{"compound": "MnAlB", "space_group": "Cmmm", "method": "hybrid DFT (HSE06)", "heat of formation [eV per atom]": 0.15}
{"compound": "Li10GeP2S12", "space_group": "P42mc", "method": "PBEsol+D3(BJ)", "calculated energy band gap [eV]": 2.01}
{"compound": "ordered Zn0.2Cd0.2Hg0.6S0.4Te0.6", "space_group": "Pm", "method": "DFT (PBEsol)", "atomic volume [Å3/atom]": 29.2}
{"compound": "Nb2MoIr3Co6", "space_group": "Pmmm", "system": "+2.4% biaxial strain in the (001) plane", "method": "DFT (r2SCAN)", "magnetic moment per atom [μ_B/atom]": 0.36}
{"compound": "BiAsS3", "space_group": "R3m", "system": "in the unit cell of BiAsSe3", "method": "HISS+SOC", "calculated energy band gap [eV]": 1.12}
{"compound": "Hf2NbGa2", "space_group": "P4/mbm", "method": "SCAN+rVV10", "N(E) within ~0.2 eV of EF [states/eV per atom]": 0.827}
{"compound": "InGa2", "space_group": "I4/mmm", "system": "+1% (001) biaxial strain", "method": "DFT (r2SCAN)", "cell parameter a [Å]": 3.416}
{"compound": "ThBi", "space_group": "R-3m", "system": "uniaxial strain ε = +2% along [0001]", "method": "hybrid DFT (HSE06)", "N(E) within ~0.2 eV of EF [states/eV per atom]": 0.732, "avg. Fermi velocity vF [10⁵ m/s]": 7.703}